DFT results

| Formula | Symmetry | Case | Functional | Remark | Lattice thermal conductivity κ_L at 300 K for a boundary mean free path of 20 nm [W m⁻¹ K⁻¹] | Lattice thermal conductivity κ_L at 300 K for a boundary mean free path of 100 nm [W m⁻¹ K⁻¹] | Lattice thermal conductivity κ_L at 300 K for a boundary mean free path of 1000 nm [W m⁻¹ K⁻¹] |
|---|---|---|---|---|---|---|---|
| beta-gallium(III) oxide | C2/m | Zn atom occupying a Ga lattice site, 1 × 10²⁰ defects per cm³ on tetrahedral gallium sites, each of charge -1, excluding scattering by free electrons and holes, mean over crystal directions | HSE06 (partly with r2SCAN force constants) + T-matrix and Boltzmann transport | the same calculation in r2SCAN missed its lab check on dopants that give free carriers; the defect's scattering is probably a little low | 5.39 | 8.59 | 12.9 |